Computed values

Within r²SCAN, Li2GeMoN4 (I-4) (remark: without LO-TO splitting) is found to have a highest optical phonon frequency at Γ of 927 cm⁻¹.